First-principles data

Formula, Symmetry, Method, Remark, Enthalpy of mixing ΔH_mix from the Imm2 end members Mg₂Cd₅Te₇ and Zn₂Cd₅Te₇ [meV atom⁻¹]
MgZnCd₅Te₇, "Cm, #8", hybrid DFT (HSE06), doubtful: it includes the strain energy of another functional's geometry, 0.771